First-principles data

Within ωB97M-V//ωB97X-D3(BJ), the gas-phase dissociation InHMe2 → InMe2 + H (remark: not checked against measurements) is found to have a bond strength (BDE, 0 K) of 3.05 eV.